formula & symmetry & expt. & method & result \\
\hline
InRh$_3$Y$_2$ & P$\bar{3}$m1 & - & DFT (r2SCAN) & density 8.94 g/cm³; energy above competing phases 14 meV/atom; cohesive energy 5.31 eV/atom; states at Fermi level 0.33 per eV per atom \\
Ni$_{16}$Mn$_6$As$_7$ & Fm$\bar{3}$m & - & DFT (r2SCAN) & density 8.33 g/cm³; energy above competing phases 4 meV/atom; cohesive energy 4.23 eV/atom; states at Fermi level 0.42 per eV per atom \\
ordered GeTe$_{0.8}$Se$_{0.2}$ & I4/mmm & - & r2SCAN+rVV10 & density 6.24 g/cm³; energy above competing phases 70 meV/atom; cohesive energy 3.34 eV/atom \\
RhMgP & P2$_1$3 & - & DFT (r2SCAN) & density 5.11 g/cm³; energy above competing phases 213 meV/atom; cohesive energy 4.13 eV/atom; states at Fermi level 0.23 per eV per atom \\
FeTa3S6 & P6322 & - & r2SCAN+rVV10 & density 7.53 g/cm³; energy above competing phases -13 meV/atom; cohesive energy 6.02 eV/atom; states at Fermi level 0.34 per eV per atom \\
ZnCN2 & I-42d & - & DFT (r2SCAN) & density 3.35 g/cm³; energy above competing phases -131 meV/atom; cohesive energy 4.81 eV/atom \\
Hf$_2$CN$_4$ & P$\bar{3}$m1 & - & r2SCAN+rVV10 & density 8.28 g/cm³; energy above competing phases -34 meV/atom; cohesive energy 7.12 eV/atom \\
Fe3Co4Ga & R-3m & - & DFT (r2SCAN) & density 8.59 g/cm³; energy above competing phases -3 meV/atom; cohesive energy 4.70 eV/atom; states at Fermi level 0.15 per eV per atom \\
Au3Al & Pmmn & - & DFT (r2SCAN) & density 15.29 g/cm³; energy above competing phases 42 meV/atom; cohesive energy 3.68 eV/atom; states at Fermi level 0.28 per eV per atom \\
ordered Zr$_{0.25}$Ti$_{0.75}$ & P6/mmm & - & DFT (r2SCAN) & density 5.13 g/cm³; energy above competing phases 34 meV/atom; cohesive energy 4.90 eV/atom; states at Fermi level 0.76 per eV per atom \\
CuGeO$_3$ & R$\bar{3}$ & CuGeO3 (Pmma): density 5.1 g/cm³ (300 K) & r2SCAN+U & density 3.58 g/cm³; energy above competing phases 42 meV/atom \\
AlW$_2$Si$_3$ & P4mm & - & DFT (r2SCAN) & density 9.59 g/cm³; energy above competing phases 11 meV/atom; cohesive energy 5.86 eV/atom; states at Fermi level 0.32 per eV per atom \\
Th$_2$Sb$_3$Se & P4mm & - & DFT (r2SCAN) & density 8.81 g/cm³; energy above competing phases -10 meV/atom; cohesive energy 4.89 eV/atom; states at Fermi level 0.21 per eV per atom \\
Ac2Hg5 & Ibam & - & DFT (r2SCAN) & density 12.02 g/cm³; energy above competing phases 14 meV/atom; cohesive energy 1.85 eV/atom; states at Fermi level 0.54 per eV per atom \\
GaCdSbS & R3m & - & r2SCAN+rVV10 & density 5.21 g/cm³; energy above competing phases 14 meV/atom; cohesive energy 3.04 eV/atom \\
Ag$_{2}$BeGeO$_{4}$ & Pc, no. 7 & - & DFT (r2SCAN) & density 6.29 g/cm³; energy above competing phases 25 meV/atom; cohesive energy 4.54 eV/atom \\
ErVO3 & Pnma & - & DFT (r2SCAN) & density 8.05 g/cm³; energy above competing phases -35 meV/atom \\
Sn$_2$SrO$_3$ & Pnma & - & r2SCAN+rVV10 & density 5.28 g/cm³; energy above competing phases 136 meV/atom; cohesive energy 4.91 eV/atom \\
GaMnFe$_2$ & P4/mmm & - & DFT (r2SCAN) & density 7.78 g/cm³; energy above competing phases 30 meV/atom; cohesive energy 3.96 eV/atom; states at Fermi level 0.57 per eV per atom \\
BiZr$_3$ & I$\bar{4}$ & - & DFT (r2SCAN) & density 8.30 g/cm³; energy above competing phases -12 meV/atom; cohesive energy 5.16 eV/atom; states at Fermi level 0.59 per eV per atom \\
TiZn$_2$ON$_2$ & Cmc2$_1$ & - & DFT (r2SCAN) & density 5.09 g/cm³; energy above competing phases 18 meV/atom; cohesive energy 4.58 eV/atom \\
chalcopyrite GaCuSe$_2$ & I$\bar{4}$2d & density 5.56 g/cm³ (chalcopyrite), cohesive energy 3.456 eV per atom (heat of atomization) & r2SCAN+rVV10 & density 5.61 g/cm³; energy above competing phases -40 meV/atom; cohesive energy 3.69 eV/atom \\
alpha-AlCuCl$_4$ & - & - & DFT (r2SCAN) & density 2.61 g/cm³; energy above competing phases -9 meV/atom; cohesive energy 3.51 eV/atom \\
CsHS$_3$ & P2$_1$ & - & r2SCAN+rVV10 & density 2.87 g/cm³; energy above competing phases 29 meV/atom; cohesive energy 3.04 eV/atom \\